Simulation summary

crystal & case & functional & remark & result \\
\hline
one H2 molecule on free-standing pristine monolayer 1H-MoTe2 & in its physisorption well & r2SCAN+rVV10 & - & total spin moment M_s 0.00 μ_B \\
P on Si's site with added H near the interface of nitrided SiO2 on 4H-SiC(11-20) & 2.2 Å into the 4H-SiC from interface 1 & hybrid DFT (HSE06) & one site in one model; its depth differs with its charge & total spin magnetization in charge state 0 0.00 μ_B \\
near-interface H interstitial in GeO2/Ge(001) & 0.3 Å into the amorphous GeO2 from interface 1, bonded to 1 O at charge +1, bonded to 1 Ge at charge -1 & hybrid DFT (HSE06) & one site in one model & total spin magnetization in charge state -1 0.00 μ_B; closest-neighbor bond length of the H atom, to Ge, charge state -1 1.514 Å; intrinsic atomic orbital (IAO) partial charge of H in charge state -1 -0.01 e \\
N-decorated V_O near the interface of amorphous Al2O3 on SnO(001) & 1.1 Å into the amorphous Al2O3 from interface 1 & HSE06+D3(BJ) & one site in one model & total spin magnetization in charge state -1 0.00 μ_B; closest-neighbor bond length of the N atom, to Al, charge state -1 1.791 Å; intrinsic atomic orbital (IAO) partial charge of N in charge state -1 -1.13 e \\
an O vacancy near the interface of Al2SiO5 on GaN(0001) & 1.5 Å into the amorphous Al2SiO5 from interface 2, the N face, (000-1), of GaN against Al2SiO5, at a site bonded to 2 Al + 1 Si & hybrid DFT (HSE06) & one site in one model & total spin magnetization in charge state 0 0.00 μ_B; minimum cross-vacancy Si-Al distance, q = 0 2.69 Å \\
W replacing Ga, plus added F, near the interface of an amorphous HfO2 layer on amorphous InGaZnO4 & 2.8 Å into the amorphous InGaZnO4 from interface 1 & hybrid DFT (HSE06) & one site in one model & total spin magnetization in charge state +1 1 μ_B; maximum Hirshfeld spin moment on a single atom (W), charge state +1 0.73 μ_B \\
O-for-As substituted dangling-bond site (one As, one Ga and one In back-bond) near the interface of Al2O3 on the As-terminated In0.5Ga0.5As(001) surface & 1.3 Å into the In0.5Ga0.5As from interface 2, the lower As-terminated (001) face of In0.5Ga0.5As against Al2O3 & hybrid DFT (HSE06) & one site in one model; the defect moves or rebonds away from this site & total spin magnetization in charge state -1 1 μ_B; closest-neighbor bond length of the O atom, to Ga, charge state -1 1.765 Å; intrinsic atomic orbital (IAO) partial charge of O in charge state -1 -0.82 e; maximum Hirshfeld spin moment on a single atom (As), charge state -1 0.73 μ_B \\
Al replacing In, plus added F, near the interface of an amorphous HfO2 layer on amorphous In2O3 & 0.3 Å into the amorphous In2O3 from interface 1 & hybrid DFT (HSE06) & one site in one model; its depth differs with its charge & total spin magnetization in charge state 0 1 μ_B; maximum Hirshfeld spin moment on a single atom (O), charge state 0 0.47 μ_B \\
substitutional indium (In_Hf) near the interface in an amorphous HfO2-on-InGa3Zn2O8 stack, both layers amorphous & 5.7 Å into the amorphous HfO2 from interface 1, at a site bonded to 7 O & hybrid DFT (HSE06) & one site in one model & total spin magnetization in charge state 0 1 μ_B; closest-neighbor bond length of the In atom, to O, charge state 0 2.144 Å; intrinsic atomic orbital (IAO) partial charge of In in charge state 0 1.20 e; maximum Hirshfeld spin moment on a single atom (O), charge state 0 0.59 μ_B \\
•N≡Al2Ga dangling bond with an added F, near the interface of SiO2 on polar-face Al0.25Ga0.75N & 1.0 Å into the Al0.25Ga0.75N from interface 2, the N face, (000-1), of Al0.25Ga0.75N against SiO2 & hybrid DFT (HSE06) & one site in one model; the passivant doesn't stay bonded at the defect; the defect moves or rebonds away from this site & total spin magnetization in charge state -1 1 μ_B; closest-neighbor bond length of the F atom, to Si, charge state -1 1.842 Å; intrinsic atomic orbital (IAO) partial charge of F in charge state -1 -0.51 e; maximum Hirshfeld spin moment on a single atom (N), charge state -1 0.74 μ_B \\
interstitial Ir atom in a-SiOₓ (x = 1.75) & charge +3, mean over cells' lowest sites & DFT (r2SCAN) & the glass is a bond-switching model & total magnetization 0.0 μ_B \\
H interstitial near the o-Hf0.5Zr0.5O2(100)/a-Al2O3 interface & 6.4 Å into the orthorhombic Hf0.5Zr0.5O2 from interface 1, bonded to 1 O at charge +1, bonded to 1 Hf + 2 Zr at charge -1 & hybrid DFT (HSE06) & one site in one model & total spin magnetization in charge state -1 0.00 μ_B; closest-neighbor bond length of the H atom, to Hf, charge state -1 1.985 Å; intrinsic atomic orbital (IAO) partial charge of H in charge state -1 -0.23 e \\
SiO2 on Si0.75Ge0.25(110) strained to Si & Si dangling bond (backed by three Si, a centre of the Pb family) with added O near the interface, 0.8 Å into the Si0.75Ge0.25 from interface 2 & hybrid DFT (HSE06) & one site in one model; the passivant also bonds to other atoms; the defect moves or rebonds away from this site & total spin magnetization in charge state +1 0.00 μ_B; closest-neighbor bond length of the O atom, to Si, charge state +1 1.591 Å; intrinsic atomic orbital (IAO) partial charge of O in charge state +1 -0.86 e \\
substitutional defect Si_Se in an unsupported 1T-HfSe2 sheet one monolayer thick & - & hybrid DFT (HSE06) & such sites, shapes and spins missed their lab check & net spin polarization N_↑ − N_↓ in the 0 charge state 0.0 μ_B; d_NN(Si–Hf), q = 0 2.57 Å; Bader (QTAIM) charge of the Si atom, q = 0 -0.63 e; net spin polarization N_↑ − N_↓ in the -1 charge state 1 μ_B; d_NN(Si–Hf), q = -1 2.59 Å; Bader (QTAIM) charge of the Si atom, q = -1 -0.96 e \\
In substituting for As near the interface between HfO2 and In-terminated InAs(001) & 5.0 Å into the InAs from interface 2, the lower cation-terminated (001) face of InAs against HfO2, at a site bonded to 4 In & hybrid DFT (HSE06) & one site in one model & total spin magnetization in charge state -1 1 μ_B; nearest-neighbour distance of the In atom (In–In), q = -1 2.696 Å; intrinsic atomic orbital (IAO) partial charge of In in charge state -1 -0.27 e; maximum Hirshfeld spin moment on a single atom (In), charge state -1 0.24 μ_B \\
dangling bond on a Si atom back-bonded to three Si atoms, with Cl added, near the interface between HfSiO4 and Si(001) & 0.6 Å into the Si from interface 2, the lower (001) face of Si against HfSiO4 & hybrid DFT (HSE06) & one site in one model & total spin magnetization in charge state 0 0.00 μ_B; closest-neighbor bond length of the Cl atom, to Si, charge state 0 2.071 Å; intrinsic atomic orbital (IAO) partial charge of Cl in charge state 0 -0.28 e \\